ordered Al₀.₅Ga₀.₅As in #9 | GFN1-xTB (tight binding) | energy relative to the P3m1 order: -3.283 meV/atom
W2S3Se in P-6m2, P-6m2 order with 20% unlike pairs | PET-OMat-S+D3(BJ) (machine-learned potential) | energy relative to the P3m1 order: 0.264 meV/atom
ordered Ga₀.₅Sc₀.₅N in #164 | optB86b-vdW (remark: doubtful: it includes the strain energy of another functional's geometry) | energy relative to the P3m1 order: -2.918 meV/atom
MoSSe in #187 | PBE+D3(BJ) | energy relative to the P3m1 order: 2.563 meV/atom
ordered MoS₁.₅Se₀.₅ in #187, P6̄m2-type order, 20% pairs of dissimilar atoms | DFT (LDA) (remark: doubtful: it includes the strain energy of another functional's geometry) | energy relative to the P3m1 order: 0.792 meV/atom
ordered Cd₀.₅Zn₀.₅Se₀.₅Te₀.₂₅S₀.₂₅ in #157 | PBE+D3(BJ) (remark: doubtful: it includes the strain energy of another functional's geometry) | energy relative to the P3m1 order: -14.86 meV/atom
ordered HfS₀.₅Se₁.₅ in #164, P3̄m1-type order, 25% pairs of dissimilar atoms | PBE+D3(BJ) | energy relative to the P3m1 order: 0.111 meV/atom
Hf₂ZrMoN₄ in #187, P6̄m2-type order, 14% pairs of dissimilar atoms | DFT (LDA) (remark: doubtful: it includes the strain energy of another functional's geometry) | energy relative to the P3m1 order: 2.971 meV/atom